r²SCAN molecular dynamics gives the recoil ejection of HfCl2 from the surface of Cl-exchanged hydroxylated monoclinic HfO2(-111) slab with 2.3 terminal and 2.3 bridging OH nm⁻² and 3.1 Cl nm⁻² in place of OH (whole HfCl2 group kicked away from the surface along its normal, ligands shared with neighbours included, 5 Hf-O and 3 Cl-Hf surface bonds, Hf 1.83 Å below the topmost atom, 1.31 nm² slab cell at 0 K) (remark: not checked against measurements; may be off, as the trajectory didn't conserve energy well; the threshold for a recoil of one of its atoms alone could be quite different) a minimum recoil energy for the Hf to leave as HfCl2O of 17.9 eV.